Computed values

When Ca12Au5N2 [C2/m, monoclinic] is calculated with DFT-r2SCAN, the (ρλ)_max (worst transport axis) is 70.4 ×10⁻¹⁶ Ω m². When YRh2Al10 [Cmcm, orthorhombic] is calculated with DFT-r2SCAN, the (ρλ)_max (worst transport axis) is 40.6 ×10⁻¹⁶ Ω m². When PdPt2Te4 [C2/m, monoclinic] is calculated with DFT-r2SCAN, the (ρλ)_max (worst transport axis) is 28.5 ×10⁻¹⁶ Ω m². We ran DFT-r2SCAN on LaFeBN [P4/nmm] and found that its (ρλ)_max (worst transport axis) is 68.8 ×10⁻¹⁶ Ω m². When La2Pd2Pt6Sb [Amm2, orthorhombic] is calculated with DFT-r2SCAN, the (ρλ)_max (worst transport axis) is 37.0 ×10⁻¹⁶ Ω m². We ran DFT-r2SCAN on Sr2Au4Sn3Bi [P-4m2, tetragonal] and found that its (ρλ)_max (worst transport axis) is 28.2 ×10⁻¹⁶ Ω m². We ran DFT-r2SCAN on La2RhZn [P2/m, monoclinic] and found that its (ρλ)_max (worst transport axis) is 22.3 ×10⁻¹⁶ Ω m². When Sc4Ni3Cu [P4/mmm] is calculated with DFT-r2SCAN, the (ρλ)_max (worst transport axis) is 17.0 ×10⁻¹⁶ Ω m². We ran DFT-r2SCAN on Co3In4 [R-3m, rhombohedral] and found that its (ρλ)_max (worst transport axis) is 37.3 ×10⁻¹⁶ Ω m². We ran DFT-r2SCAN on LaPd8Cu4 [I4/mmm, tetragonal] and found that its (ρλ)_max (worst transport axis) is 20.0 ×10⁻¹⁶ Ω m². We ran DFT-r2SCAN on Zr2Cu2P3 [C2/m, monoclinic] and found that its (ρλ)_max (worst transport axis) is 36.9 ×10⁻¹⁶ Ω m². We ran DFT-r2SCAN on Co2ZnGa2 [P4/mbm, tetragonal] and found that its (ρλ)_max (worst transport axis) is 27.7 ×10⁻¹⁶ Ω m² and its current spin polarization is 79 %. When SrAgAl2 [Cmcm] is calculated with DFT-r2SCAN, the (ρλ)_max (worst transport axis) is 21.2 ×10⁻¹⁶ Ω m². We ran DFT-r2SCAN on Sr3Cu2Ga9 [Immm, orthorhombic] and found that its (ρλ)_max (worst transport axis) is 36.1 ×10⁻¹⁶ Ω m². When Sr2AgAu2 [Immm, orthorhombic] is calculated with DFT-r2SCAN, the (ρλ)_max (worst transport axis) is 28.6 ×10⁻¹⁶ Ω m². We ran DFT-r2SCAN on Nb2CrB2 [P4/mbm, tetragonal] and found that its (ρλ)_max (worst transport axis) is 26.9 ×10⁻¹⁶ Ω m² and its current spin polarization is -5 %. When Y4Rh3Ir [P4/mmm, tetragonal] is calculated with DFT-r2SCAN, the (ρλ)_max (worst transport axis) is 19.3 ×10⁻¹⁶ Ω m². When CaLa5Mg6 [Cmmm] is calculated with DFT-r2SCAN, the (ρλ)_max (worst transport axis) is 30.9 ×10⁻¹⁶ Ω m² and the current spin polarization is 5 %. We ran DFT-r2SCAN on Mn2NiSn3 [Cmmm, orthorhombic] and found that its (ρλ)_max (worst transport axis) is 38.8 ×10⁻¹⁶ Ω m². We ran DFT-r2SCAN on MnFe14Co [Cmmm, orthorhombic] and found that its (ρλ)_max (worst transport axis) is 11.3 ×10⁻¹⁶ Ω m² and its current spin polarization is 65 %. We ran DFT-r2SCAN on ScNi3Ga2 [P6/mmm, hexagonal] and found that its (ρλ)_max (worst transport axis) is 18.4 ×10⁻¹⁶ Ω m². When Y4Mg5 [I4/mmm, tetragonal] is calculated with DFT-r2SCAN, the (ρλ)_max (worst transport axis) is 35.4 ×10⁻¹⁶ Ω m² and the current spin polarization is 2 %. We ran DFT-r2SCAN on La10Sn3Ge3 [P-62m, hexagonal] and found that its (ρλ)_max (worst transport axis) is 50.2 ×10⁻¹⁶ Ω m² and its current spin polarization is 15 %. We ran DFT-r2SCAN on Ca3ZrTa3N8 [R-3m, rhombohedral] and found that its (ρλ)_max (worst transport axis) is 32.4 ×10⁻¹⁶ Ω m². When InSn [Cmmm, orthorhombic] is calculated with DFT-r2SCAN, the (ρλ)_max (worst transport axis) is 8.10 ×10⁻¹⁶ Ω m². When Ta2RhPd6 [C2/m, monoclinic] is calculated with DFT-r2SCAN, the (ρλ)_max (worst transport axis) is 23.7 ×10⁻¹⁶ Ω m². When Ni2RhSn4 [R-3m, rhombohedral] is calculated with DFT-r2SCAN, the (ρλ)_max (worst transport axis) is 23.4 ×10⁻¹⁶ Ω m². We ran DFT-r2SCAN on DyPt2Si2 [I4/mmm, tetragonal] and found that its (ρλ)_max (worst transport axis) is 12.5 ×10⁻¹⁶ Ω m². We ran DFT-r2SCAN on V5WAl2 [P-4m2, tetragonal] and found that its (ρλ)_max (worst transport axis) is 16.2 ×10⁻¹⁶ Ω m². When ScZrTiIn [P4/nmm, tetragonal] is calculated with DFT-r2SCAN, the (ρλ)_max (worst transport axis) is 31.8 ×10⁻¹⁶ Ω m². When LaNiIr2Al4 [R-3m, rhombohedral] is calculated with DFT-r2SCAN, the (ρλ)_max (worst transport axis) is 32.9 ×10⁻¹⁶ Ω m². When Ni12GeB5 [Immm, orthorhombic] is calculated with DFT-r2SCAN, the (ρλ)_max (worst transport axis) is 19.6 ×10⁻¹⁶ Ω m².